Within PBEsol (partly with r2SCAN force constants) + T-matrix and Boltzmann transport, W on Al's site in AlSb (space group F-43m) (charge +1, 2 unpaired electrons, no free-carrier scattering, 1e20 defects/cm³) (remark: the same calculation in r2SCAN missed its lab check on dopants that give free carriers; the defect's scattering is probably a little low; leaves out scattering by the defect's spin or reorientation) is found to have a k_L (T = 200 K) of 23.4 W/m·K, a k_L (T = 400 K) of 13.9 W/m·K and a k_L (T = 600 K) of 9.91 W/m·K.

Within HSE06 (partly with r2SCAN force constants) + T-matrix and Boltzmann transport, Nb on In's site in zinc-blende InAs (space group F-43m) (charge +1, 1 unpaired electron, no free-carrier scattering, 1e20 defects/cm³) (remark: the same calculation in r2SCAN missed its lab check on dopants that give free carriers; the defect's scattering is probably a little low; leaves out scattering by the defect's spin or reorientation; from a small supercell, whose images affect the defect strongly) is found to have a k_L (T = 200 K) of 23.6 W/m·K, a k_L (T = 400 K) of 13.1 W/m·K and a k_L (T = 600 K) of 8.86 W/m·K.